{"compound": "monoclinic CsNiC3N3S3", "space_group": "P21/c", "system": "neutral missing C atom (VC) (site 3 of 3), supercell size: 44 atoms", "method": "optB88-vdW", "remark": "doubtful: the moment doesn't fit the electron count, so bands are partly filled on this k-mesh", "theoretical largest spacing between adjacent energy levels near the Fermi level [eV]": 0.312, "theoretical E_LUMO − E_HOMO [eV]": 0.000}